Calculated properties

Q: What does r2SCAN meta-GGA give for the (121) surface of ZnB₂O₄ (zinc metaborate) [#82]?
A: The surface energy is 1.3 J/m2.

Task: estimate the r2SCAN meta-GGA result for the cesium silver aluminum telluride Cs₂AgAl₃Te₆ [#15] (temperature: 300).
Answer: lattice thermal conductivity along c at 300 K by the Boltzmann equation in r2SCAN 0.25 W/(m K)

Q: What does r2SCAN+rVV10 give for Zn2TiSnN4 [Pmn21]?
A: The density is 5.83 g/cm³, the energy above competing phases is 14 meV/atom and the cohesive energy is 4.48 eV/atom.

Q: What does r2SCAN+rVV10 give for the zinc beryllium selenide Zn₂BeSe₃ [#44]?
A: The shear modulus is 37 GPa and the Young's modulus is 94 GPa.

Q: What does r2SCAN+rVV10 give for the (20-1) surface of GeSb [C2/m]?
A: The ionization energy is 4.7 eV.

Q: What does HSE06 hybrid DFT give for Mg₃In₂GaAs₃Se₃ [#25]?
A: The theoretical band gap is 1.3 eV.

Q: What does HSE06 hybrid DFT give for CaGa₂O₄ (calcium gallate) [#227]?
A: The assured density-of-states mass of the electrons in HSE06 is 0.32 mₑ and the least vertical distance from the electrons' band to the next, near its edge, in HSE06, up to 5 eV is 2.98 eV.

Task: estimate the a learned potential, quasi-harmonic to first order, on a structure that the potential relaxed and DFT didn't result for Suzuki-type Na₆MgCl₈.
Answer: mean linear thermal expansion at 300 K by a learned potential 33.6 10⁻⁶/K, mean Grüneisen parameter at 300 K by a learned potential 1.40, thermal pressure coefficient at 300 K by a learned potential 2.39 MPa/K, thermal expansion along a at 300 K by a learned potential 33.6 10⁻⁶/K, thermal expansion along b at 300 K by a learned potential 33.6 10⁻⁶/K and thermal expansion along c at 300 K by a learned potential 33.6 10⁻⁶/K

Q: What does r2SCAN meta-GGA give for the calcium lanthanum carbide CaLaC₄ [#123]?
A: The density is 3.79 g/cm³, the energy above competing phases is 87 meV/atom, the cohesive energy is 6.28 eV/atom and the states at Fermi level is 0.24 per eV per atom.

Task: estimate the HSE06 hybrid DFT result for CuAsTe [#62].
Answer: density 5.89 g/cm³ and energy above competing phases -3 meV/atom

Q: What does r2SCAN+rVV10 give for the silver beryllium aluminum telluride AgBe₃AlTe₅ [#1]?
A: The theoretical least direct gap is 2.58 eV.

Q: What does HSE06 hybrid DFT give for K₂UO₄ (potassium uranate) [#139]?
A: The net moment is 0.0 μB/atom.